Simulation summary

When titanium nickel boride (Ti$_{2}$NiB$_{2}$) (space group Cmmm, orthorhombic) is calculated with r2SCAN meta-GGA, the E$_{f}$ is -0.81 eV atom⁻¹.
We ran r2SCAN meta-GGA on the Th-Pt compound Th$_{3}$Pt$_{4}$ (space group R$\bar{3}$, rhombohedral) and found that its plasma energy ħω_p is 2.76 eV, its rms electron group velocity at E$_{F}$ is 3.34 ×10⁵ m/s, its ρ$_{0}$ × λ is 23.4 ×10⁻¹⁶ Ω m², its lowest Drude plasma frequency is 2.31 eV, its maximum plasma frequency is 3.50 eV and its product of resistivity and electron mean free path along the most favourable axis is 15.8 ×10⁻¹⁶ Ω m².
We ran r2SCAN meta-GGA on Ba$_{3}$Al$_{2}$(PO$_{4}$)$_{4}$ (space group P$\bar{1}$, triclinic) and found that its electron DOS effective mass is 0.53 m_e, its CB effective density of states at 300 K is 9.7e+18 cm^-3, its E$_{CB2}$ − E$_{CB1}$ is 0.79 eV, its hole effective mass m$_{h}$* is 25 m_e, its hole DOS effective mass is 14 m_e and its N$_{V}$ (300 K) is 1.3e+21 cm^-3.
We ran r2SCAN meta-GGA on the Zr-Ru-Sn compound Zr$_{6}$RuSn$_{2}$ (space group P$\bar{6}$2m, hexagonal) and found that its interband part of Im ε(ω) at a photon energy of 0.5 eV is 44, its interband part of Im ε(ω) at a photon energy of 0.75 eV is 38, its interband part of Im ε(ω) at a photon energy of 1 eV is 31, its interband part of Im ε(ω) at a photon energy of 1.25 eV is 28, its interband part of Im ε(ω) at a photon energy of 1.5 eV is 23 and its interband part of Im ε(ω) at a photon energy of 2 eV is 19.
When sodium nickel neptunium sulfide (Na$_{2}$Ni$_{2}$NpS$_{4}$) (space group C2/m, monoclinic) is calculated with r2SCAN meta-GGA, the E$_{hull}$ is 69 meV per atom, the cohesive energy is 4.29 eV atom⁻¹, the crystallographic density D$_{x}$ is 5.00 g/cm³ and the formation energy per atom including spin-orbit coupling is -1.208 eV atom⁻¹.
When CaV3(P2O7)2 (space group P21/c) is calculated with r²SCAN+U, the mean atoms-in-molecules (AIM) charge on Ca is 1.71 e, the mean atoms-in-molecules (AIM) charge on V is 1.59 e, the mean atoms-in-molecules (AIM) charge on P is 3.88 e and the mean atoms-in-molecules (AIM) charge on O is -1.57 e.
We ran r2SCAN meta-GGA on ThTcAsN (space group P4/nmm) and found that its interband part of Im ε(ω) at a photon energy of 3 eV is 9.8 and its interband part of Im ε(ω) at a photon energy of 5 eV is 12.
We ran r2SCAN meta-GGA on the Sc-Zn-Ga compound ScZnGa$_{5}$ (space group P4/mmm, tetragonal) (remark: metallic, and in good metals electrons carry most of the heat) and found that its Wiedemann–Franz electronic thermal conductivity at 300 K is 32 W m⁻¹ K⁻¹, its B/G is 3.58, its longitudinal sound velocity is 4.03 km s⁻¹, its shear wave velocity is 1.82 km s⁻¹, its average sound speed v$_{avg}$ is 2.05 km s⁻¹, its Debye temperature θ$_{D}$ is 235 K and its κ$_{min}$ is 0.63 W m⁻¹ K⁻¹.